r²SCAN molecular dynamics run on TiN(100) with O on N sites, 8.4 per nm², starting from the bare surface, recoil ejection of TiO3 from the surface, collective outward surface-normal recoil of 23.21 eV on TiO3 with its co-shared ligands, 2 Ti-N and 12 O-Ti substrate bonds, Ti 0.36 Å below the highest atom, 0.71 nm² cell, 0 K, one trajectory, ejecta = kicked atoms and ligands that came along, less those that separated finished: greatest force pulling the departing fragment back = 7.97 eV/Å, rise of the departing fragment at the greatest force = 1.76 Å
r²SCAN molecular dynamics run on fluorinated monoclinic HfO2(-111), with 18.3 F per nm², recoil ejection of HfF from the surface, kick along the outward normal to the group HfF as a whole, which has 4 Hf-O and 4 Hf-F bonds to the surface and whose Hf lies 2.02 Å below the highest atom, 1.31 nm² cell at 0 K, one trajectory after a recoil of 12.42 eV, the departing fragment being the kicked atoms with any ligands that hung on them, less any that have broken away (remark: may be off, as the trajectory didn't conserve energy well) finished: greatest force pulling the departing fragment back = 4.61 eV/Å, rise of the departing fragment at the greatest force = 2.59 Å
r²SCAN molecular dynamics run on Cu(100), with half a layer of Cl in fourfold hollows (c(2×2)), recoil ejection of Cu from the surface, kick along the outward normal to the Cu atom, which has 8 Cu-Cu and 2 Cu-Cl bonds to the surface and lies 1.66 Å below the highest atom, 1.01 nm² cell at 0 K, one trajectory after a recoil of 6.634 eV, the departing fragment being the kicked atoms with any ligands that hung on them, less any that have broken away finished: greatest force pulling the departing fragment back = 3.03 eV/Å, rise of the departing fragment at the greatest force = 5.40 Å
r²SCAN molecular dynamics run on β-Si3N4(0001) with 6.0 NH2 and 6.0 NH per nm², then modified (NH2 replaced by Cl: 0.7 per nm²), recoil ejection of SiCl from the surface, E_recoil = 37.37 eV applied to SiCl as a whole along the outward surface normal, 3 Si-N surface bonds, Si 2.30 Å below the topmost atom, 1.50 nm² cell, 0 K, single trajectory, desorbing fragment = kicked atoms and any ligands dragged along, minus those lost finished: greatest force pulling the departing fragment back = 9.27 eV/Å, rise of the departing fragment at the greatest force = 1.05 Å